DFT results

InGaSe$_{2}$, 2D form, +1.2% biaxial strain in its plane by HSE06@PBE (remark: doubtful) -> electron affinity 4.23 eV
InGa$_{5}$Te$_{6}$, 2D form, -2.4% biaxial strain in its plane by r2SCAN+D3(BJ) -> electron affinity 3.40 eV
MoSeTe, 2D form, +3.6% biaxial strain in its plane by DFT (PBEsol) -> electron affinity 4.23 eV
In$_{2}$SeS, 2D form, +2.4% uniaxial strain along a shortest lattice vector by PBE+D3 (remark: doubtful) -> electron affinity 4.70 eV
HfZrSiGeTe$_{8}$, 2D form by DFT (PBE) -> electron affinity 3.97 eV
W$_{3}$S$_{4}$Se$_{2}$, 2D form by DFT-LDA (remark: doubtful) -> electron affinity 3.84 eV
ZrSSe, 2D form by HSE06 hybrid DFT (remark: doubtful) -> electron affinity 4.89 eV
CoCl$_{2}$, 2D form by PBE+U -> electron affinity 4.80 eV
HfZrSe$_{4}$, 2D form by r2SCAN meta-GGA -> electron affinity 5.07 eV
WS2, sheet by DFT (PBEsol) -> electron affinity 3.79 eV
GeSb$_{2}$Se$_{2}$Te$_{2}$, 2D form, -0.75% biaxial strain in its plane by DFT (PBE) (remark: doubtful) -> electron affinity 5.10 eV
GeSc$_{2}$Te$_{4}$, 2D form, +0.8% uniaxial strain along a shortest lattice vector by DFT (PBEsol) -> electron affinity 4.56 eV
InGaTe$_{2}$, 2D form by DFT (PBEsol) (remark: doubtful) -> electron affinity 3.88 eV
Sb2OS2, sheet, +4.8% uniaxial strain in its plane, at right angles to a shortest lattice vector, other dimensions held by HSE06 hybrid DFT -> electron affinity 3.17 eV
Hf$_{4}$S$_{3}$Te$_{3}$Se$_{2}$, 2D form by LAK -> electron affinity 4.83 eV
WMoSe$_{4}$, 2D form, +1% biaxial strain in its plane by SCAN -> electron affinity 4.03 eV
SnGeS$_{4}$, 2D form, +2% uniaxial strain in its plane, at right angles to a shortest lattice vector, other dimensions held by WC -> electron affinity 5.98 eV
Bi$_{2}$Te$_{2}$Se, 2D form by DFT-LDA -> electron affinity 4.76 eV
BiSbTe$_{3}$, 2D form by DFT (PBEsol) -> electron affinity 4.37 eV
ZrHf$_{3}$S$_{8}$, 2D form by HSE06 hybrid DFT -> electron affinity 4.94 eV
WSSe, 2D form by HSEsol (remark: doubtful) -> electron affinity 3.13 eV
SnSSe, 2D form, -0.75% uniaxial strain in its plane, at right angles to a shortest lattice vector by DFT (PBE) (remark: doubtful) -> electron affinity 5.46 eV
GeSe, 2D form by rev-vdW-DF2 -> electron affinity 3.54 eV
GeSnI$_{4}$, 2D form, +1.5% biaxial strain in its plane by DFT (PBE) -> electron affinity 4.11 eV
Sn3PbS2Se2, sheet, -0.75% biaxial strain in its plane by DFT (PBEsol) (remark: doubtful) -> electron affinity 3.39 eV
BAs, 2D form by DFT (PBE) -> electron affinity 4.15 eV
Al2TeSe, sheet by r2SCAN meta-GGA (remark: doubtful) -> electron affinity 3.58 eV
Bi$_{2}$S$_{3}$, 2D form by DFT-LDA -> electron affinity 4.69 eV
ScSbSeTe$_{2}$, 2D form by DFT (PBE) (remark: doubtful) -> electron affinity 4.98 eV
InS, 2D form, -1.2% uniaxial strain along a shortest lattice vector by PBE+D3(BJ)+SOC -> electron affinity 4.30 eV
SnGeBi$_{4}$Te$_{8}$, 2D form, +3% uniaxial strain in its plane, at right angles to a shortest lattice vector, other dimensions held by HSE06@PBE -> electron affinity 4.41 eV
In$_{4}$Ga$_{2}$Se$_{5}$S, 2D form, -1.5% biaxial strain in its plane by PBE0@PBE (remark: doubtful) -> electron affinity 3.43 eV